According to r²SCAN, InZr₆Sc₂ (space group P-6m2) has a density of 6.00 g/cc, an energy relative to competing phases of 81 meV atom⁻¹, a cohesion energy of 5.03 eV/atom and a density of states at the Fermi level of 0.93 per eV per atom.

At the PBE level, Cs3AgS (space group Pm-3m) shows a density of 2.94 g/cc, an energy relative to competing phases of 103 meV atom⁻¹ and a cohesion energy of 2.06 eV/atom.

At the PBE level, EuSi2O5 (space group C2/c) shows a density of 5.44 g/cc, an energy relative to competing phases of 152 meV atom⁻¹, a cohesion energy of 6.06 eV/atom and a density of states at the Fermi level of 0.07 per eV per atom.

According to r²SCAN, InTcTi₂ (space group Fm-3m) has a density of 7.69 g/cc, a cohesion energy of 4.82 eV/atom and a density of states at the Fermi level of 0.42 per eV per atom.

At the r²SCAN level, Mg₃B₂N₄ (space group I2₁3) shows a density of 2.20 g/cc, an energy relative to competing phases of 117 meV atom⁻¹ and a cohesion energy of 5.08 eV/atom.

According to r2SCAN+U, TcVCa₂O₆ (space group P2₁/c) has a density of 4.83 g/cc and an energy relative to competing phases of 7 meV atom⁻¹.

At the r²SCAN level, Ta₂HgCs₂O₇ (space group Imm2) shows a density of 7.98 g/cc, an energy relative to competing phases of 122 meV atom⁻¹ and a cohesion energy of 5.46 eV/atom.

According to r2SCAN+rVV10, NbIBr3 (space group C2) has a density of 4.93 g/cc and a cohesion energy of 3.45 eV/atom.

At the r²SCAN level, CuRbF₄ (space group I4/mcm) shows a density of 4.33 g/cc and a cohesion energy of 3.56 eV/atom.

According to r2SCAN+D4, Bi3SeS2I3 (space group P31m) has a density of 6.26 g/cc and an energy relative to competing phases of 30 meV atom⁻¹.

According to r²SCAN, OsAsTe (space group P21/c) (no spin) has a density of 10.83 g/cc and a cohesion energy of 4.55 eV/atom. Experimentally, OsAsTe (arsenopyrite type, P21/c) has a density of 10.99 g/cm³ (298 K, X-ray density).

According to r²SCAN, Np2Co3Si (space group P63/mmc) has a density of 13.17 g/cc, an energy relative to competing phases of -49 meV atom⁻¹, a cohesion energy of 4.94 eV/atom and a density of states at the Fermi level of 0.50 per eV per atom.

At the r²SCAN level, CsTlO2 (space group Pbca) shows a density of 6.88 g/cc, an energy relative to competing phases of 8 meV atom⁻¹ and a cohesion energy of 3.18 eV/atom.

At the r²SCAN level, Ba3Tl2P4 (space group C2/c) shows a density of 5.60 g/cc, an energy relative to competing phases of 117 meV atom⁻¹ and a cohesion energy of 3.44 eV/atom.

According to r2SCAN+rVV10, Zr₂InNaO₆ (space group R-3) has a density of 4.74 g/cc, an energy relative to competing phases of 195 meV atom⁻¹ and a cohesion energy of 6.14 eV/atom.

According to r²SCAN, Mn₂CrLi₄P₃ (space group Cmme) has a density of 3.15 g/cc, an energy relative to competing phases of 24 meV atom⁻¹ and a cohesion energy of 3.33 eV/atom.

At the r²SCAN level, RhLaGe₂ (space group Cmcm) shows a density of 7.77 g/cc, an energy relative to competing phases of -13 meV atom⁻¹, a cohesion energy of 5.21 eV/atom and a density of states at the Fermi level of 0.44 per eV per atom.

According to r²SCAN, NbFeMn₂O₆ (space group R3) has a density of 5.32 g/cc and a cohesion energy of 5.71 eV/atom.

According to r²SCAN, MnCrLi₃P₂ (space group Pmm2) has a density of 3.12 g/cc, an energy relative to competing phases of 70 meV atom⁻¹ and a cohesion energy of 3.22 eV/atom.

According to PBE, K2NbWO6 (space group Fm-3m) has a density of 5.89 g/cc, an energy relative to competing phases of 19 meV atom⁻¹, a cohesion energy of 5.92 eV/atom and a density of states at the Fermi level of 0.17 per eV per atom.

At the r²SCAN level, Mn2Ni2N (space group P4/mmm) shows a density of 7.18 g/cc, an energy relative to competing phases of 162 meV atom⁻¹, a cohesion energy of 4.33 eV/atom and a density of states at the Fermi level of 0.45 per eV per atom.

At the r²SCAN level, Ba₂CdC₆N₆ (space group P-3m1) shows a density of 3.12 g/cc, an energy relative to competing phases of 404 meV atom⁻¹ and a cohesion energy of 5.41 eV/atom.

At the r²SCAN level, Mg₄TbLi₂ (space group I4/mmm) shows a density of 2.76 g/cc and a density of states at the Fermi level of 0.472 per eV per atom.

According to PBE, Au₂ZrY (space group Fm-3m) has a density of 10.97 g/cc, an energy relative to competing phases of 116 meV atom⁻¹, a cohesion energy of 4.74 eV/atom and a density of states at the Fermi level of 1.14 per eV per atom.

According to r²SCAN, SrCu2O3 (space group Cmmm) has a density of 5.51 g/cc, an energy relative to competing phases of 4 meV atom⁻¹ and a cohesion energy of 4.56 eV/atom.

According to PBE, AlGaN₂ (space group P3m1) has a density of 4.62 g/cc, an energy relative to competing phases of 6 meV atom⁻¹ and a cohesion energy of 5.05 eV/atom.

According to r2SCAN+rVV10, HgLu₂Te₄ (space group P-3m1) has a density of 7.38 g/cc, an energy relative to competing phases of 87 meV atom⁻¹ and a cohesion energy of 3.91 eV/atom.

At the r²SCAN level, Fe7As (space group C2/m) shows a density of 8.02 g/cc, an energy relative to competing phases of -1 meV atom⁻¹, a cohesion energy of 4.48 eV/atom and a density of states at the Fermi level of 0.44 per eV per atom.

At the r²SCAN level, IrTiO₄ (space group Cmmm) shows a density of 7.94 g/cc, an energy relative to competing phases of 72 meV atom⁻¹, a cohesion energy of 5.93 eV/atom and a density of states at the Fermi level of 0.38 per eV per atom.

According to r2SCAN+U+rVV10, 4H-barium manganese trioxide has a density of 6.34 g/cc and an energy relative to competing phases of 8 meV atom⁻¹. As measured, BaMnO3 (β, hexagonal, P63/mmc) has a density of 6.11 g/cm³ (X-ray density).

At the r2SCAN+U+rVV10 level, Cu2MnI4 (space group I-42m) shows a density of 5.23 g/cc and an energy relative to competing phases of 44 meV atom⁻¹.

According to PBEsol, GaFeCr₄Si₂ (space group I4/mcm) has a density of 6.92 g/cc and a density of states at the Fermi level of 0.80 per eV per atom.